First-principles data

We ran r2SCAN+rVV10 on Cl-passivated Si(100)-2×1 with each dimer atom bonded to one Cl (A = 1.18 nm² per cell) and found that its highest occupied level of the slab (relative to vacuum) is -6.22 eV and its lowest unoccupied level of the slab (relative to vacuum) is -4.71 eV.

When the etch step (*O)2Si(OH)2 + HCOOH(g) → (*O)Si(OCHO)(OH)2 + *OH (HCOOH breaking the Si-O back bond; once the site has reacted with 1 H2O) on amorphous SiO2 with 4.1 OH per nm² (at the Si that starts bonded to O at 1.61, O at 1.63, O at 1.63 and O at 1.63 Å, whose 1.63 Å bond breaks, 1.45 nm² cell) is calculated with r2SCAN+rVV10 (remark: one patch of a glass that a learned potential made; one site of one small amorphous model; the surface is metastable, as it has a lower form), the highest occupied level of the slab (before the step, relative to vacuum) is -8.05 eV, the lowest unoccupied level of the slab (before the step, relative to vacuum) is -1.75 eV and the change in the cell's outward dipole (at the transition state, from the surface before the step) is 0.16 e Å.